First-principles data

According to rev-vdW-DF2, an ordered monolayer of the alcohol C4H10O (R-OH → RO* + H*, R = butyl, H* on a surface anion) on pristine anatase TiO₂(101) (surface density 3.45 molecules per nm², 2 in each cell) (remark: this kind of calculation missed its lab check; protons moved, so the layer isn't quite the equation's product) has a monolayer height, measured from the uncoated surface's highest atom to the molecules' highest atom with H omitted of 4.0 Å.

According to rev-vdW-DF2, an ordered monolayer of the thiol C11H24OS (R-SH → RS* + ½ H2, R = 11-hydroxyundecyl) on clean W(110) (surface density 4.72 molecules per nm², 1 in each cell) (remark: this kind of calculation missed its lab check) has a monolayer height, measured from the uncoated surface's highest atom to the molecules' highest atom with H omitted of 14.4 Å.

According to rev-vdW-DF2, an ordered monolayer of the phosphonic acid C18H39O3P (R-PO(OH)2 → RPO3* + H2, R = octadecyl) on clean Cu(111) (surface density 4.55 molecules per nm², 1 in each cell) (remark: this kind of calculation missed its lab check) has a monolayer height, measured from the uncoated surface's highest atom to the molecules' highest atom with H omitted of 20.9 Å.

At the rev-vdW-DF2 level, an ordered monolayer of the amine C18H39N (R-NH2 → RNH2*, R = octadecyl) on clean Co(0001) (surface density 5.44 molecules per nm², 2 in each cell) (remark: this kind of calculation missed its lab check) shows a monolayer height, measured from the uncoated surface's highest atom to the molecules' highest atom with H omitted of 23.8 Å.